Calculated properties

bond scission of adsorbed CCHCHCCCH2CC that gives CCHCHCCCHCC* and H* on iridium (211) by harmonic transition-state theory on optB88-vdW//rev-vdW-DF2 (remark: the same calculation in rev-vdW-DF2 missed its lab check on barriers) → base-10 logarithm of the forward reaction rate constant in s⁻¹ at 200 °C 2.7, base-10 logarithm of the forward reaction rate constant in s⁻¹ at 300 °C 4.5, base-10 logarithm of the forward reaction rate constant in s⁻¹ at 400 °C 5.9, log10 of the reverse rate constant in s⁻¹ at 300 °C, per site at unit coverages 4.7
5-layer stack of WSe2 in AbA CaC AcA BaB AbA stacking, sites lettered from the bottom, anions in capitals by r²SCAN+rVV10 (remark: not checked against measurements) → valence-band maximum (VBM) at Γ vs. vacuum above the slab -5.027 eV, layer 1 character of the valence-band maximum (bottom layer = 1) 10 %, layer 2 character of the valence-band maximum (bottom layer = 1) 35 %, layer 3 character of the valence-band maximum (bottom layer = 1) 36 %, layer 4 character of the valence-band maximum (bottom layer = 1) 15 %, layer 5 character of the valence-band maximum (bottom layer = 1) 2 %
amorphous HfF4 (a-HfF4), reaction HfH3* + F* → Hf vacancy + HfH3F(g) at a top Hf atom (originally bonded to 6 F), 1.39 nm² cell by rev-vdW-DF2//r²SCAN+rVV10 (remark: not checked against measurements; includes a rearrangement of the surface; one site of one small amorphous model) → E_des of the etch product 3.28 eV
a-SiO2 with OH coverage of 4.1 nm⁻², Hf atom (bonded to 4 Br, and to 2 O of the surface) of intact adsorbed HfBr4, coverage 0.69 per nm² by r²SCAN ΔSCF on r²SCAN+rVV10 geometries (remark: its lab check passed, but had no case like this; one small patch, and a learned potential made the glass; the surface is metastable, as it has a lower form; its calibration, in a metal, may not carry over; less sure for a transition metal in a compound) → BE(Hf 4f7/2) relative to E_vac of the surface prior to adsorption (single-line experimental calibration) 22.90 eV
AuCu3-type ScPd3, r2SCAN structure by r²SCAN + SOC + Boltzmann transport with a constant mean free path (remark: not checked against measurements) → three-axis-averaged transverse orbital Δρ/ρ(0) at Bℓ = 100 T nm (ℓ the mean free path) 0.69 %, three-axis-averaged transverse orbital Δρ/ρ(0) at Bℓ = 1000 T nm (ℓ the mean free path) 26 %, orbital LMR at B × MFP = 100 T nm (mean of three axes) 0.26 %, orbital LMR at B × MFP = 1000 T nm (mean of three axes) 9.6 %
SiCl4 adsorbed on RhSi(011) (MnP type, b < a < c setting) with Si termination by r²SCAN+rVV10//rev-vdW-DF2 (remark: the same calculation in rev-vdW-DF2 missed its lab check on binding energies) → ΔG of adsorption at 200 °C and a pressure of 10 Pa, harmonic adsorbate model 0.67 eV, ΔG of adsorption at 300 °C and a pressure of 10 Pa, harmonic adsorbate model 0.90 eV, ΔG of adsorption at 400 °C and a pressure of 10 Pa, harmonic adsorbate model 1.12 eV
C54 TiSi2 in Fddd, Mg on Ti's site by GGA-PBEsol (remark: not checked against measurements) → trace of the relaxation volume tensor 5.4 Å3, biaxial strain coefficient of the formation energy, (001) plane, tensile strain positive -47 meV/%, ∂E_form/∂ε for [100] uniaxial loading with free lateral relaxation, tensile strain positive -4 meV/%
gas-phase dissociative ionization e⁻ + SiH2(OEt)2 → SiH(OEt)2 + H⁺ + 2 e⁻ by ωB97M-V//ωB97X-D3(BJ) (remark: not checked against measurements) → 0 K thermochemical limit for the reaction 17.52 eV
freestanding HfO2 membrane with (010) faces and 8 cation layers, derived from the centrosymmetric Pbcn polymorph, indexed on a 4.9 × 5.7 × 5.2 Å cell, bare by HSE06 on r²SCAN+rVV10 geometries (remark: not checked against measurements) → γ_surf (mean of both faces) 1.41 J m-2, ΔE vs. bulk monoclinic (P21/c) 346.2 meV per cation, energy of the parent bulk crystal relative to the bulk monoclinic (P21/c) phase 65.5 meV per cation, magnitude of the vacuum potential step across the slab 0.00 eV
interstitial O at the asymmetric 52.2° grain boundary (3 -4 0)/(2 -11 10) (Σ75) in fcc Rh, site ranked 148 of 164 from the most stable by a learned potential, 0.92 solute atoms per nm² by r²SCAN → minimum O-Rh distance 1.98 Å, Q_Bader of solute O -0.89 e, Voronoi polyhedron volume of the O impurity 10.7 Å3
amorphous multicomponent oxide with In, Ga and Zn cations in a mole ratio of 3:1:1, In atom (bonded to 6 O; 3.67 Å from the defect) at interstitial H (charge -1; as H on metal; nearest metals In at 1.8 Å, Ga at 1.8 Å, In at 3.1 Å, Ga at 3.1 Å and In at 3.4 Å) by LAK on r²SCAN geometries (remark: such values missed their lab check, which had only other elements; a learned potential made the glass; usually not the lowest form at this charge; the sign means little, as η is near 1) → ¹¹⁵In quadrupolar coupling constant C_Q 169 MHz
the gas-phase dissociation SiOCl2 → SiCl2 + O by ωB97M-V//ωB97X-D3(BJ) (remark: not checked against measurements) → bond dissociation energy (BDE) at 0 K 5.35 eV
Al8 Mo3 in C2/m, monoclinic, Mo interstitial, having pushed one Al off its site, cell with β = 101° by r²SCAN + dilute-defect thermodynamics (remark: not checked against measurements) → low-T effective defect formation energy, E_f^eff, for the on-stoichiometry crystal 5.75 eV
α-Al2O3 in R-3c, rhombohedral, Zn substitutional on Al, charge 0, spin 1/2, about C1 symmetry, nucleus: O with 3 Al at 1.83 to 1.94 Å and 1 Zn at 2.12 Å, 2.6 Å from the atom with the most spin by r²SCAN on HSE06 geometries → eQV_zz/h at the ¹⁷O nucleus 1.54 MHz, N↑ − N↓ in the atom's Voronoi cell 0.042 electrons
diamond cubic Si in Fd-3m, Ge on Si's site next to Sn on Si's site, charge 0, atom: Ge with 3 Si at 2.38 Å and 1 Sn at 2.57 Å, part of the defect by r²SCAN ΔSCF (remark: such values missed their lab check; one k-point can split like atoms by about 0.3 eV; less sure, as charge may have moved towards the hole) → Ge 2p XPS chemical shift vs. Ge on the Si site (q = 0) -0.12 eV, Ge 2p XPS shift due to final-state effects (referenced to germanium substituting for silicon in the 0 charge state) -0.05 eV
dissociative electron ionisation of an isolated IrCl2(OH) molecule giving neutral IrCl(OH), Cl⁺ and 2 outgoing electrons by r²SCAN-D4//ωB97X-D3(BJ) (remark: not checked against measurements; a ground state's spin is unsure) → 0 K thermochemical limit for the reaction 15.92 eV